compound  case  method  remark  ¹¹⁵In quadrupolar coupling constant C_Q [MHz]
low-density a-InGaZnO4 (ρ = 5.53 g/cm³)  In atom (bonded to 4 O; to 5 O without the defect; 2.50 Å from the defect) at an O vacancy (charge +2; the missing O was bonded to 2 In and 1 Ga; nearest metals In at 2.1 Å, In at 2.5 Å, Ga at 2.6 Å, Ga at 3.2 Å and Zn at 3.6 Å)  LAK on r²SCAN geometries  such values missed their lab check, which had only other elements; a learned potential made the glass; includes a lasting rearrangement of the glass  306